First-principles data

* KAg2NbSe4(120) surface [Ama2]: r²SCAN+rVV10 surface energy σ 0.19 J m⁻²
* Zn16Si16Sb31P [C2], (001) surface: r2SCAN (remark: may be polar) surface energy σ 0.70 J m⁻²
* NaPb2Se3(103) surface [Immm]: r²SCAN+rVV10 surface energy σ 0.36 J m⁻²
* titanium niobium oxide(110) surface [Cm]: r2SCAN surface energy σ 0.87 J m⁻²
* AlHf6N3(30-1) surface [P21/m]: r2SCAN surface energy σ 1.77 J m⁻²
* CaY2Te4(10-1) surface [P2/m]: r2SCAN surface energy σ 0.40 J m⁻²
* K3V3O8(0001) surface [P-3m1]: r²SCAN+U+rVV10 (remark: may be polar) surface energy σ 0.73 J m⁻²
* NaPd3S4(310) surface [Pm-3n]: r2SCAN surface energy σ 0.61 J m⁻²
* BiNb3O9(021) surface [P21/m]: r2SCAN surface energy σ 0.85 J m⁻²
* orthorhombic perovskite barium titanate(211) surface: r²SCAN+rVV10 surface energy σ 1.40 J m⁻²
* K2Cu2HfSe4(001) surface [C2/m]: r2SCAN surface energy σ 0.33 J m⁻²
* CNSOF5(1-10) surface [P-1]: r²SCAN+rVV10 surface energy σ 0.11 J m⁻²